formula, space group, system, functional, remark, formation energy [eV]
CaLaPt4, F-43m, "neutral calcium vacancy, 24-atom host supercell, chemical potentials taken from the elemental phases", MS1, doubtful: it includes the strain energy of another functional's geometry, 1.81